DFT results

[PBEsol] PdNi2Al (space group P4/mmm): electronic density of states near the Fermi level (within about 0.2 eV) = 0.900 states/eV per atom, mean Fermi velocity ⟨vF⟩ = 2.615 10⁵ m/s, spin polarization near EF = -37.82 %, G_Hill = 83.87 GPa, Hill Young's modulus EH = 220.2 GPa, elastic constant C11 = 257.1 GPa
[MS-B86bl] Al4 Bi3 Sb1 (space group No. 107) (remark: doubtful: it relaxed to a cell whose proportions differ from the given one's by over 8%): electronic density of states near the Fermi level (within about 0.2 eV) = 0.194 states/eV per atom
[r2SCAN+D3(BJ)] Mg3Cu3Bi4 (space group P-43m) (remark: doubtful): electronic density of states near the Fermi level (within about 0.2 eV) = 0.368 states/eV per atom
[HSE06] Ge4 Nb2 Ti1 Zr3 (space group No. 38), sheared by +2.25% between the [001] and [010] axes: electronic density of states near the Fermi level (within about 0.2 eV) = 0.350 states/eV per atom, strain energy Es = 2.805 meV atom⁻¹, τ_shear = 2.243 GPa
[HISS] Co1 Ni4 Pt3 (space group No. 44), under biaxial strain of +1% in the (100) plane (remark: doubtful: the cells may be in different spin or electronic states, so their differences needn't come from the stated change): electronic density of states near the Fermi level (within about 0.2 eV) = 0.254 states/eV per atom, spin polarization near EF = -33.65 %, maximum local spin moment = 2.403 Bohr magnetons
[LDA] As1 Te1 U1 (space group No. 129): electronic density of states near the Fermi level (within about 0.2 eV) = 2.792 states/eV per atom, spin polarization near EF = 85.88 %, maximum local spin moment = 1.999 Bohr magnetons [observed: As1 Te1 U1 (I4/mmm): ordered moment = 1.29 μB (for U, neutron diffraction)]
[r2SCAN] Ga2 La1 Ni4 Y1 (space group No. 187), +3.6% biaxial strain in (0001), no Poisson relaxation: electronic density of states near the Fermi level (within about 0.2 eV) = 0.634 states/eV per atom, strain energy Es = 34.47 meV atom⁻¹, mean biaxial stress (tension positive) = 8.186 GPa
[PBEsol] hafnium sesquioxide (space group No. 12), ε_[010] = +0.75%, uniaxial: electronic density of states near the Fermi level (within about 0.2 eV) = 0.368 states/eV per atom, strain energy Es = 0.465 meV atom⁻¹, uniaxial stress (tension positive) = 1.419 GPa